Computed values

Formula; Space group; Theory; Electron DOS effective mass [m_e]; Effective density of states in the conduction band at 300 K [per cm³]; Spacing of the two lowest CBs [eV]; Hole effective mass mh* [m_e]; Effective hole mass for density of states calculations [m_e]; NV (300 K) [per cm³]
C6H6As2Cl4N2; P-1, No. 2; r2SCAN+rVV10; 1.7; 5.7e+19; 0.16; 5.5; 9.1; 6.9e+20
Al4C2SeS; I-4; r²SCAN; 0.34; 4.9e+18; 1.74; 0.81; 2.3; 8.8e+19